## VCr<sub>2</sub>C<sub>2</sub> in Cmc2<sub>1</sub>, orthorhombic
PET-OMat-S (machine-learned potential) results
bulk modulus B: 280 GPa

## Mn2CoB2 in Cmmm
MACE-MPA-0 (machine-learned potential) results
bulk modulus B: 177 GPa

## Ba<sub>3</sub>RaF<sub>8</sub> in Pm-3m, cubic
HISS results
bulk modulus B: 60 GPa

## BiInS<sub>3</sub> in Pnma, orthorhombic
PBEsol results
bulk modulus B: 41 GPa

## Sc<sub>5</sub>Fe in C2/m, monoclinic
PBEsol results
bulk modulus B: 65 GPa

## Al<sub>5</sub>P<sub>4</sub>Sb in Cm, monoclinic
PET-OMat-S (machine-learned potential) results
bulk modulus B: 73 GPa

## MgBe3Cd2Se6 in P1
SevenNet-l3i5 (machine-learned potential) results
bulk modulus B: 54 GPa

## BaLa<sub>5</sub>Sb<sub>6</sub> in C2/m, monoclinic
MACE-MPA-0 (machine-learned potential) results
bulk modulus B: 45 GPa

## Co<sub>2</sub>WSi<sub>2</sub> in I4/mmm, tetragonal
MACE-MPA-0 (machine-learned potential) results
bulk modulus B: 271 GPa

## YbPd<sub>2</sub>Pt in P4/mmm, tetragonal
r2SCAN results
bulk modulus B: 146 GPa

## MgZnGa in P-6m2
PBEsol results
bulk modulus B: 61 GPa

## Zn<sub>2</sub>SnSeS<sub>3</sub> in Cm, monoclinic
PET-MAD-S 1.6 (machine-learned potential) results
bulk modulus B: 47 GPa